## SrCaAuSn in F-43m
r2SCAN results
mean Bader basin volume (Sr): 19.3 Å³
mean Bader basin volume (Ca): 15.2 Å³
mean Bader basin volume (Au): 36.2 Å³
mean Bader basin volume (Sn): 42.0 Å³

## Cs$_2$LiCuCl$_6$ in I4/mmm, No. 139
r2SCAN+rVV10 results
energy above hull: 24 meV/atom
cohesive energy: 3.16 eV/atom
density: 3.49 g/cm³

## Zr$_3$NiIr$_2$ZnAl$_2$ in Amm2, No. 38
r2SCAN results
elastic constant (C11): 183 GPa
elastic constant (C12): 153 GPa
elastic constant (C13): 149 GPa
elastic constant (C22): 238 GPa
elastic constant (C23): 104 GPa
elastic constant (C33): 243 GPa

## Mg$_2$RuH$_6$ in Fm-3m, No. 225
r2SCAN results
mean Bader basin volume (Mg): 5.6 Å³
mean Bader basin volume (Ru): 18.2 Å³
mean Bader basin volume (H): 7.1 Å³

## Cu2SiS3 in Imm2
r2SCAN results
distance to the next valence band: 0.28 eV

## Na$_2$TiTe$_3$O$_{12}$ in C2/m, No. 12
r2SCAN results
electron mass (at 4° from [10−1]): 0.47 m_e
electron mass (along b): 0.57 m_e
electron mass (at 23° from the normal to the ab plane): 0.64 m_e

## LaAu$_4$Ga$_4$ in P4$_2$/nmc, No. 137
r2SCAN results
reflectance (450 nm): 63 %
reflectance (550 nm): 62 %
reflectance (633 nm): 64 %
reflectance (650 nm): 64 %

## Ba$_3$Mn$_2$O$_6$ in I4/mmm, No. 139
r2SCAN results
mean spins with what they induce (Mn): 3.94 μB

## Ba2Ag2HfSe5 in C2/m
r2SCAN+rVV10 results
mean electron effective mass: 0.46 electron masses

## Ba$_2$CaH$_6$ in P-3m1, No. 164
r2SCAN results
nearest neighbours (Ca–H): 2.23 Å
nearest neighbours (Ba–H): 2.69 Å

## Y$_4$RuPd$_3$ in P4/mmm, No. 123
r2SCAN results
electrons per atom (filled shells, Y 4d): 2.0
band centre from the Fermi level (filled shells, Y 4d): -2.35 eV
electrons per atom (filled shells, Ru 4d): 7.5
band centre from the Fermi level (filled shells, Ru 4d): -1.77 eV
electrons per atom (filled shells, Pd 4d): 9.3
band centre from the Fermi level (filled shells, Pd 4d): -3.42 eV

## YPd$_4$Si$_2$ in P4$_2$/mnm, No. 136
r2SCAN results
resistivity times mean free path along worst axis: 17.6 ×10⁻¹⁶ Ω m²